## SnCo4Fe8Ge3 in #215
DFT-r2SCAN results
magnetic moment: 1.50 μB/atom

## MnPtPdSn in F-43m, at 4 GPa
DFT-r2SCAN results
magnetic moment: 1.06 μB/atom

## Co2RuGeSi2 in #38
DFT-r2SCAN results
magnetic moment: 0.31 μB/atom

## CrRh2Te4 in C2/m, -2% biaxial strain in the (100) plane
BEEF-vdW results
magnetic moment: 0.42 μB/atom

## Tl5Ti4Sc in #123
DFT-PBEsol results
magnetic moment: 0.00 μB/atom

## PtCr2WP in #123
SCAN results
magnetic moment: 0.00 μB/atom

## Ag2NiGeSe4 in I-4, spins alternating (001) planes
DFT-HSE06 results
magnetic moment: 0.00 μB/atom

## Zr3Co3Zn2Hg in Amm2, Pm order with 50% unlike pairs
DFT-r2SCAN results
magnetic moment: 0.23 μB/atom